Computed values

## rhombohedral IrKS2 (space group R3m)
optB86b-vdW results
remark: doubtful: it includes the strain energy of another functional's geometry
formation energy per atom: -0.84 eV atom⁻¹